Compound; Space group; Theory; Remark; Direct absorption onset at α = 1 μm⁻¹ [eV]; Calculated absorption onset relative to the band gap [eV]; Direct absorption onset at α = 10 μm⁻¹ [eV]; α_direct at λ = 589 nm [per μm]; Maximum theoretical PV efficiency for a 0.5-micrometer-thick absorber (direct absorption only) [%]
KCu2InCl8; P-1, #2; r²SCAN+rVV10 shifted to the HSE06 gap; -; 3.04; 0.14; 3.18; 0.00; 4.4
CsCaErBr6; P312; r²SCAN+rVV10 shifted to the HSE06 gap; 4f levels left out; 6.09; 0.05; 6.18; 0.00; 0.0
Ba3InS4Cl; I4/mcm, #140; r²SCAN+rVV10 shifted to the HSE06 gap; -; 4.40; 0.54; 4.55; 0.00; 0.0
Ca2(SO3)(SO4); P-1, #2; r²SCAN shifted to the HSE06 gap; -; 6.45; 0.08; 6.66; 0.00; 0.0
vanadium tetrafluoride; Pbam, #55; r²SCAN+U+rVV10 shifted to the HSE06 gap; -; 4.15; 0.15; 6.26; 0.00; 0.0
potassium tetrachloroborate; P21/m, #11; r²SCAN+rVV10 shifted to the HSE06 gap; -; 7.79; 0.46; 8.25; 0.00; 0.0
La3Al2RhO9; P-3m1; r²SCAN shifted to the HSE06 gap; -; 4.11; 0.59; 4.91; 0.00; 0.0
BSF; P21/m, #11; r²SCAN+rVV10 shifted to the HSE06 gap; -; 4.65; 0.57; 6.08; 0.00; 0.0